Calculated properties

crystal; space group; case; functional; remark; result
cubic lithium arsenide; Fm-3m, cubic; neutral arsenic-site vacancy, 64-atom cell; HSEsol; -; "calculated gap between the highest occupied and lowest unoccupied levels 0.000 eV; largest local spin magnetic moment μ_spin 0.009 μ_B"
Sr3Fe2O5; Immm; (010) surface, 5.7 Å film; r2SCAN; -; "average DOS within approximately ±0.2 eV of the Fermi level 0.129 states/eV per atom; degree of spin polarisation around E_F -74.44 %; largest local spin magnetic moment μ_spin 3.147 μ_B"
TaNbVN3; P3m1; -; PBE; -; "lattice parameter a 2.901 Å; c lattice constant 8.431 Å"
cubic cesium hexachlorotitanate; Fm-3m, cubic; (111)-oriented surface, 5.9 Å film; PBEsol; -; surface energy σ 0.07 J m⁻²
orthorhombic Zn3SSe2; Cmc21, orthorhombic; (100)-oriented surface, 11.7 Å film; rSCAN; -; electron affinity χ 3.56 eV
orthorhombic SrPtIn2; Cmcm, orthorhombic; (001)-oriented surface, 16.0 Å film; MACE-MPA-0 (machine-learned potential); -; surface energy σ 0.74 J m⁻²
PbCl2-type barium bromide; -; neutral barium interstitial, 24-atom cell; B3LYP; -; calculated max. energy gap near E_F 4.816 eV
NaCl-type hafnium carbide; -; hafnium-site titanium, 1 in 16; optB88-vdW; doubtful: it includes the strain energy of another functional's geometry; ΔE_sub 0.51 eV
orthorhombic WMoN2; Pnnm, orthorhombic; (100)-oriented surface, 9.8 Å film; PBE+rVV10L; -; vacuum work function 4.56 eV
orthorhombic CsCu2I3; Cmcm, orthorhombic; neutral iodine-site vacancy (4-fold site), 24-atom cell; PBE; -; "average outward displacement of the defect's nearest neighbors -0.173 Å; maximum host-atom displacement 0.497 Å"
Sc2Al; -; (10-10) surface slab, about 13 Å thick, with Mg for the outermost Sc; PBEsol; -; vacuum work function 4.12 eV
orthorhombic ZrTa2C3; Immm, orthorhombic; (001)-oriented surface, 19.3 Å film; optB86b-vdW; -; average DOS within approximately ±0.2 eV of the Fermi level 0.304 states/eV per atom